Computed values

methylated amorphous SiO₂ as a model for SiOCH, with 2.8 Si–CH₃ nm⁻² and 1.4 OH nm⁻², (dimethylamino)dimethyl(3,3,3-trifluoropropyl)silane adsorbed, 1.45 nm² cell, gas at 10 Pa
functional: transition-state theory on r2SCAN+rVV10
remark: not checked against measurements; one patch of a glass that a learned potential made; the slab may have a lower form
log₁₀ of the equilibrium fractional surface coverage of the undissociated molecule at 250 °C, reactions excluded: -6.6